Computed values

Formula & Space group & Theory & Result \\
\hline
rhombohedral Ti$_{3}$Ta$_{3}$Pt$_{2}$ & R32, rhombohedral & r2SCAN & states at the Fermi level per eV per atom of its element (Ti 3d) 0.54; states at the Fermi level per eV per atom of its element (Ta 5d) 0.49; states at the Fermi level per eV per atom of its element (Pt 5d) 0.17 \\
Sr3Zn2Si4 & C2/m & r2SCAN & states at the Fermi level per eV per atom of its element (Sr 4d) 0.34; states at the Fermi level per eV per atom of its element (Zn 3d) 0.005; states at the Fermi level per eV per atom of its element (Si 3p) 0.14 \\
K2Na3Pb & R-3m & r2SCAN & states at the Fermi level per eV per atom of its element (Pb 6s) 0.13; states at the Fermi level per eV per atom of its element (Pb 6p) 0.70 \\
YbVO3 & P-1 & r2SCAN+U & states at the Fermi level per eV per atom of its element (Yb 5d) 0.019; states at the Fermi level per eV per atom of its element (Yb 4f) 2.60; states at the Fermi level per eV per atom of its element (V 3d) 0.32; states at the Fermi level per eV per atom of its element (O 2p) 0.055 \\
tetragonal BaCu$_{2}$Sb$_{2}$ & I4/mmm, tetragonal & r2SCAN & states at the Fermi level per eV per atom of its element (Ba 5d) 0.28; states at the Fermi level per eV per atom of its element (Cu 3d) 0.094; states at the Fermi level per eV per atom of its element (Sb 5s) 0.053; states at the Fermi level per eV per atom of its element (Sb 5p) 0.50 \\
orthorhombic ZrPdPt$_{4}$ & Cmcm, orthorhombic & r2SCAN & states at the Fermi level per eV per atom of its element (Zr 4d) 0.28; states at the Fermi level per eV per atom of its element (Pd 4d) 0.49; states at the Fermi level per eV per atom of its element (Pt 5d) 0.53 \\
hexagonal Zr$_{5}$FeBi$_{3}$ & P$\bar{6}$2m, hexagonal & r2SCAN & states at the Fermi level per eV per atom of its element (Zr 4d) 0.73; states at the Fermi level per eV per atom of its element (Fe 3d) 0.28; states at the Fermi level per eV per atom of its element (Bi 6s) 0.011; states at the Fermi level per eV per atom of its element (Bi 6p) 0.077 \\
Ni5P4 & P63mc & r2SCAN & states at the Fermi level per eV per atom of its element (Ni 3d) 0.35; states at the Fermi level per eV per atom of its element (P 3p) 0.19 \\